{"compound": "wurtzite gallium mononitride", "space_group": "P6_3mc", "system": "Cd_Ga–Be_Ga pair", "method": "HSE06", "remark": "the host may rearrange around Be_Ga–Cd_Ga(+1); shallow levels aren't counted", "upper limit of the stable charge-state range [e]": 1}
{"compound": "monoclinic ZrO2", "space_group": "P21/c", "system": "F on O's site next to F on O's site", "method": "HSE06", "remark": "shallow levels aren't counted", "upper limit of the stable charge-state range [e]": 2, "lowest stable charge state [e]": 0}
{"compound": "4H-carborundum", "system": "C_i–Ge_Si pair", "method": "HSE06", "remark": "shallow levels aren't counted", "upper limit of the stable charge-state range [e]": 2, "lowest stable charge state [e]": -2}
{"compound": "c-elemental silicon", "system": "Se_Si–Ge_Si pair", "method": "HSE06", "remark": "shallow levels aren't counted", "upper limit of the stable charge-state range [e]": 2, "lowest stable charge state [e]": 0}